Computed values

Compound	Space group	Case	Functional	Hill-averaged shear modulus GH [GPa]	Aggregate Young's modulus Y (VRH) [GPa]	Elastic stiffness constant C11 [GPa]	Elastic stiffness constant C12 [GPa]	Elastic stiffness constant C13 [GPa]	Elastic stiffness constant C33 [GPa]
MgHgPb2As4	I-4	on the lattice of MgHgSn2As4	MACE-MPA-0 (machine-learned potential)	5.52	16.05	62.94	54.23	53.95	64.71